Q: What does r2SCAN+rVV10 give for BaZnSbP (P4/nmm, No. 129)?
A: The magnetization M is 0.00 Bohr magnetons per atom.

Task: estimate the r²SCAN result for CsRuIrAs2 (Cccm, No. 66).
Answer: magnetization M 0.00 Bohr magnetons per atom

Task: estimate the r2SCAN+rVV10 result for La6TlIn (Fm-3m, No. 225).
Answer: magnetization M 0.23 Bohr magnetons per atom

Task: estimate the r²SCAN result for Li2EuGeS4 (I-42m, No. 121) (remark: the magnetic order is undecided).
Answer: magnetization M 0.00 Bohr magnetons per atom

Q: What does r2SCAN+rVV10 give for K3S3Cl (Ama2)?
A: The magnetization M is 0.00 Bohr magnetons per atom.

Task: estimate the r²SCAN result for Ba2CaBiP (P-6m2).
Answer: magnetization M 0.00 Bohr magnetons per atom

Q: What does r2SCAN+rVV10 give for MoO2Cl2·H2O (Pmn21, No. 31)?
A: The magnetization M is 0.00 Bohr magnetons per atom.

Task: estimate the LDA result for BaTi3S6 (R-3, No. 148).
Answer: magnetization M 0.00 Bohr magnetons per atom

Task: estimate the r2SCAN+D3 result for BaRhN (P4/mmm).
Answer: magnetization M 0.00 Bohr magnetons per atom

Task: estimate the r²SCAN result for Cs3PO4 (I-42m, No. 121).
Answer: magnetization M 0.00 Bohr magnetons per atom

Task: estimate the r2SCAN+rVV10 result for LiAgNb2O6 (Cc, No. 9).
Answer: magnetization M 0.00 Bohr magnetons per atom

Q: What does HSE give for thortveitite-type Mg2As2O7 (C2/m)?
A: The magnetization M is 0.00 Bohr magnetons per atom.

Q: What does r²SCAN give for Sc2SnP (R-3m, No. 166)?
A: The magnetization M is 0.00 Bohr magnetons per atom.

Task: estimate the optB86b-vdW result for Bi2In2Te3Se2 (R-3m, No. 166).
Answer: magnetization M 0.00 Bohr magnetons per atom

Q: What does GGA-PBEsol give for LiZrNbN3 (Imm2)?
A: The magnetization M is 0.00 Bohr magnetons per atom.

Task: estimate the GGA-PBEsol result for BaHgO2 (P21212, No. 18).
Answer: magnetization M 0.00 Bohr magnetons per atom